{"formula": "amorphous InGaZnO4 (a-InGaZnO4)", "case": "O atom (bonded to 2 In and 1 Ga; 3.77 Å from the defect) (the lower in shift of 2 such) at interstitial H (charge +1; as a hydroxyl; nearest metals Ga at 2.3 Å, In at 2.7 Å, In at 2.8 Å, Ga at 2.8 Å and In at 3.0 Å)", "xc": "r²SCAN", "remark": "not checked against measurements; a learned potential made the glass; without the cell's charged background, about 0.2 eV higher per unit of positive charge; with the core hole its sign may differ", "ΔEB(O 1s, initial state) with respect to the pristine-film O average [eV]": -0.23, "O 1s binding energy shift without final-state effects, relative to the same atom in the absence of the defect [eV]": 0.15}